Calculated properties

compound	space group	functional	remark	bulk modulus [GPa]
Ca2AlTaO6	Fm-3m	SG4	-	188
YCuIn5	P4/mmm	HSE06	-	60
Ca2PtIn	P4/mmm	HSE06	doubtful: it relaxed to a cell whose proportions differ from the given one's by over 8%	42
NbTa2MoB4	Amm2	PET-MAD-S 1.6 (machine-learned potential)	-	237
InBPAs	P3m1	PET-OMAD-S (machine-learned potential)	-	78
IrPTe	Pmn2_1	PBEsol	-	164
Sc2InYN4	P2/m	N12	-	190
Sc2HfPd	P4/mmm	PET-OMat-S (machine-learned potential)	-	82
Ba6Sr2CaZn3	Cmm2	PBEsol	doubtful: it relaxed to a cell whose proportions differ from the given one's by over 8%	14
Pb2MgS3	P-3m1	PBEsol	-	65
TlPF6	R-3	HSE06	-	12
InGa2SbAs2	Cm	PET-OMat-S (machine-learned potential)	-	50